Simulation summary

## a free-standing (011) film of 8 cation layers cut from polar orthorhombic (Pca21) ZrO2, polar axis c, 1×2 cell, with 3 × (F⁻ added on the positive face and O replaced by F on the negative face) per 76 Å² cell
r2SCAN on r2SCAN+rVV10 geometries results
remark: not checked against measurements
energy of the uncleaved crystal above the bulk monoclinic phase (space group P21/c): 50.0 meV per cation

## (111) slab in vacuum with 5 cation layers cleaved from bulk cubic HfO2 (space group P-43m), 2 O replaced by 2 F apiece on each surface per 44 Å² cell
one-shot HSE06 on r2SCAN+rVV10 orbitals and geometries results
remark: not checked against measurements
energy of the uncleaved crystal above the bulk monoclinic phase (space group P21/c): 184.8 meV per cation

## a free-standing (001) film of 6 cation layers cut from tetragonal (P42/nmc) Hf0.5Zr0.5O2, indexed on a 3.6 × 3.6 × 5.2 Å cell, Hf and Zr in alternate planes, with 1 × (3 O replaced by 2 N) on each face per 26 Å² cell
LDA on r2SCAN+rVV10 geometries results
remark: not checked against measurements
energy of the uncleaved crystal above the bulk monoclinic phase (space group P21/c): 84.5 meV per cation